## K2NiF4-type ZnRb2F4
AM05 results
remark: without LO-TO splitting
highest Γ-point phonon frequency: 349 1/cm

## Ga2In2AsSbP2 (Pm, No. 6), 2 GPa
PBEsol results
remark: without LO-TO splitting
highest Γ-point phonon frequency: 368 1/cm

## Sr4GeS5 (I4, No. 79)
PBEsol results
remark: without LO-TO splitting
highest Γ-point phonon frequency: 249 1/cm

## TiHf2Se3S3 (P1, No. 1), 6 GPa
rVV10 results
remark: without LO-TO splitting
highest Γ-point phonon frequency: 328 1/cm